Calculated properties

Task: estimate the r²SCAN+D3(BJ)-ATM result for a neutral B interstitial in ScRh3C (Pm-3m) (35-atom cell).
Answer: calculated HOMO-LUMO gap 0.000 eV

Task: estimate the DFT-HSE06 result for tetragonal Bi2SnGa2 (101) (No. 139) (3.7 Å thick film) (remark: doubtful).
Answer: D(E) averaged from about 0.2 eV below to about 0.2 eV above E_F 0.532 states/eV per atom

Task: estimate the N12 result for trigonal Ca2RaSb2 (No. 164).
Answer: bulk modulus K 30 GPa

Task: estimate the PET-OMat-S (machine-learned potential) result for monoclinic Cd2Pb4S3Se3 (No. 12).
Answer: lowest Γ-point phonon frequency excluding acoustic modes (imaginary reported as negative) -47.52 1/cm